Computed values

- zinc-blende cadmium monosulfide, manganese atom occupying a cadmium lattice site, chemical potentials referenced to the elemental phases: r2SCAN with HSE06 band edges (remark: not checked against measurements) formation energy for E<sub>F</sub> in the middle of the band gap -0.67 eV, preferred defect charge q with the electron chemical potential at mid-gap 0.00 e
- gaseous Zr(OMe)3(OSiMe3), name: trimethoxo(trimethylsiloxo)zirconium: PBE0-D3(BJ)//ωB97X-D3(BJ) (remark: not checked against measurements) vertical IP 9.00 eV, adiabatic IE 8.62 eV
- (10-10)-cut slab of B4 (wurtzite, P63mc) GaN with 6 cationic layers and vacuum on both sides, bare 2×1 supercell of 33 Å² with 1 Sc substituting for Ga, dopants in the surface cation layer: LDA on r2SCAN+rVV10 geometries (remark: not checked against measurements) solution energy (taking up rock-salt ScN and giving off wurtzite GaN) 0.790 eV per Sc, dopant-induced shift in the vacuum-level step ΔE<sub>vac</sub> (dopant side minus far side) -1.64 eV
- monoclinic HfO2 in P21/c, In on Hf's site next to Zr on Hf's site, charge +1, spin 1, about C1 symmetry, nucleus: O with 1 Zr at 2.15 Å, 1 In at 2.20 Å and 1 Hf at 2.28 Å, with the most spin: r2SCAN on HSE06 geometries quadrupolar coupling constant χ of oxygen-17 -11.1 MHz, net unpaired spin inside the atomic Voronoi polyhedron 0.701 electrons